DFT results

[HSE06] AlN, Ru atom occupying an Al lattice site, charge -2, spin 3/2, about C3v symmetry, nucleus: N with 3 Al at 1.81 to 1.82 Å and 1 Ru at 2.21 Å, 2.21 Å from the atom with the most spin, mean of 3 alike: isotropic ¹⁴N hfcc = 3.52 MHz, nitrogen-14 anisotropic hyperfine parameter (A∥ − a)/2 = 0.50 MHz, ¹⁴N quadrupole coupling constant e²qQ/h = 0.67 MHz, EFG asymmetry parameter η = 0.41, local spin population from Voronoi analysis = 0.088 electrons, s contribution to the site's PAW-sphere spin magnetisation = 0.004 electrons